When an O atom (bonded to 1 In and 2 Ga; 2.68 Å from the defect) at an O vacancy (charge 0; the missing O was bonded to 1 In, 2 Ga and 1 Zn; nearest metals Ga at 1.5 Å, Zn at 1.7 Å, Ga at 2.4 Å, In at 2.5 Å and In at 3.5 Å) in amorphous InGaZnO4 generated with a cooling rate of 270 K/ps is calculated with r2SCAN meta-GGA (remark: not checked against measurements; a learned potential made the glass; with the core hole its sign may differ), the initial-state contribution to the O 1s binding energy shift from the average over O atoms in the defect-free film is 0.25 eV and the initial-state contribution to the O 1s binding energy shift, referenced to the same atom with no defect present is 0.27 eV.